LDA gives Li2NbBiO6 (space group R3) (remark: doubtful: it includes the strain energy of another functional's geometry) an energy of formation of -2.11 eV/atom.
PET-OMat-S (machine-learned potential) gives Co9Cu (space group Amm2) an energy of formation of 0.04 eV/atom.
rVV10 predicts that ordered Sn0.5Ge0.5Te2 (space group P-3m1) has an energy of formation of -0.04 eV/atom.
SCAN predicts that Al3PAs2 (space group Cm) (remark: doubtful: it includes the strain energy of another functional's geometry) has an energy of formation of -0.65 eV/atom.
PBEsol gives Zr3Mo3Si2 (space group R32) an energy of formation of -0.34 eV/atom.
PET-OMat-S (machine-learned potential) gives Ga6As5Sb (space group Cm) an energy of formation of -0.28 eV/atom.
PBEsol predicts that Zn3InScO6 (space group R3m) has an energy of formation of -1.94 eV/atom.
PBEsol predicts that kutnahorite (CaMnC2O6) has an energy of formation of -1.88 eV/atom.
PBE+D3(BJ) gives Hg3S2Se (space group C2) an energy of formation of -0.21 eV/atom.
r2SCAN gives GeSb2Te4 (GST124) (space group R3m) (remark: doubtful: it includes the strain energy of another functional's geometry) an energy of formation of -0.09 eV/atom. As measured, GeSb2Te4 (phase not stated) has a formation enthalpy of -92 kJ/mol, or -0.136 eV/atom.
rVV10 predicts that Sb2Se2Te (space group R-3m) has an energy of formation of -0.18 eV/atom.
SCAN gives Pb3Zr2O7 (space group I4/mmm) (remark: doubtful: it includes the strain energy of another functional's geometry) an energy of formation of -2.43 eV/atom.
r2SCAN gives CdPb3SeTe3 (space group P4/mmm) (remark: doubtful: it includes the strain energy of another functional's geometry) an energy of formation of -0.46 eV/atom.
PET-OMAD-S (machine-learned potential) predicts that PdAg2Cu3Sn2 (space group Pm) has an energy of formation of -0.09 eV/atom.
PBE predicts that WCo2Al (space group Fm-3m) has an energy of formation of -0.18 eV/atom.
PW91 predicts that W3ZrSe4Te4 (space group P3m1) (remark: doubtful: it includes the strain energy of another functional's geometry) has an energy of formation of -0.43 eV/atom.